Computed values

Compound	Symmetry	System	expt.	Functional	Remark	Result
Br2CdGeO2	Pmm2	pressurized to 3 GPa	-	PBE+D3(BJ)	-	longest distance from Cd to its first shell of neighbours 2.191 Å; change in volume -6.188 %
BiO3Sc	P3m1	keeping the LuScO3 lattice	-	rVV10	-	computed band gap 1.6 eV
CrMoO6	P4mm	-	-	DFT-PBEsol	-	volume 13 Å³ per atom
WSe2	-	sheet, on the lattice of WS2	-	DFT-PBEsol	-	mean distance to the nearest neighbour 2.506 Å; height between the outermost atoms 3.451 Å; mean distance from the Se site to its 3 nearest neighbours 2.506 Å
ordered Ta0.75Nb0.25N	C2	-	-	DFT-r2SCAN	-	lattice constant a 4.109 Å; lattice constant b 10.27 Å; lattice constant c 4.109 Å; density 13.25 g/cm³; mean distance to the nearest neighbour 2.216 Å; β of the conventional cell 90.03 °
TiTaSiGe	Pmm2	-	-	PET-OMAD-S (machine-learned potential)	-	lowest optical phonon at the zone centre (negative if imaginary) 65.34 cm⁻¹
Li3Bi	P63/mmc	+1.6% uniaxial strain along [11-20]	-	DFT-PBEsol	-	volume 21 Å³ per atom
Rb2CaZnF6	P4/mmm	-	-	DFT-PBEsol	-	formation energy -3.0 eV per atom
B3 MgS	-	+1.5% [111] uniaxial strain, lateral dimensions fixed	-	PBE+D3(BJ)	-	computed band gap 3.5 eV
Si8Ti3V	Pmm2	keeping the HfTi3Si8 lattice	-	SCAN	-	density of states within about 0.4 eV of the Fermi level 0.362 states/eV per atom
rutile NbO2	-	-	density = 5.9 g/cm³ (rutile type), a = 4.84 Å (rutile)	DFT-PBE	-	density 5.775 g/cm³; mean distance to the nearest neighbour 2.031 Å; lattice constant a 4.960 Å; lattice constant c 2.920 Å; mean distance from the Nb site to its 6 nearest neighbours 2.061 Å
CdZnS2	R3m	-	-	DFT-PBE	-	mean electron effective mass 0.15 electron masses
gamma-Li3O4V	-	under uniaxial strain of +3% in the [001] direction	-	DFT-PBEsol	-	energy relative to the unstrained cell 1.560 meV/atom; uniaxial stress, positive in tension 1.886 GPa
HfP2Sr	R-3m	pressurized to 1 GPa	-	DFT-PBEsol	without LO-TO splitting	highest zone-center phonon frequency 330 cm⁻¹
Nb2O6Pb	R3	(0001) biaxial strain, ε = -0.5%	-	HSE06@PBE	-	computed smallest direct gap 4.628 eV
CrAl2N3	Pmmn	on the lattice of TiAl2N3	-	DFT-PBEsol	-	mean distance to the nearest neighbour 2.039 Å; mean distance from the Cr site to its 6 nearest neighbours 2.075 Å
ZrSn2Te6	-	sheet	-	DFT-PBE	-	formation energy -0.3 eV per atom
beta-N4Si3	-	under uniaxial strain of +0.75% in the [0001] direction	-	DFT-PBE	-	lowest optical phonon at the zone centre (negative if imaginary) 175.3 cm⁻¹
Bi4Li12O11S	Amm2	-	-	MACE-MPA-0 (machine-learned potential)	-	lowest optical phonon at the zone centre (negative if imaginary) -110.3 cm⁻¹
Cd5S5SeZn	P2	under uniaxial strain of +3% in the [001] direction	-	Stillinger-Weber (force field)	-	energy relative to the unstrained cell 5.804 meV/atom; uniaxial stress, positive in tension 2.546 GPa
TaGaB4	Pmmm	-	-	DFT-PBE	-	bulk modulus 218 GPa
Sn3ZnO4	-	sheet, +3% biaxial strain in its plane	-	HSE06@PBE	doubtful	electron affinity 2.5 eV
theta-CuGa2	-	(001) biaxial strain, ε = +4.5%	-	DFT-r2SCAN	doubtful	mean Fermi velocity 10.69 10⁵ m/s; energy relative to the unstrained cell 22.21 meV/atom
O5SnW	Pmc2_1	(100) biaxial strain, ε = +1.6%	-	DFT-PBE	-	lattice constant a 3.771 Å; lattice constant b 6.303 Å; lattice constant c 11.01 Å; density 4.854 g/cm³; mean distance to the nearest neighbour 1.886 Å; shortest distance from W to its first shell of neighbours 1.813 Å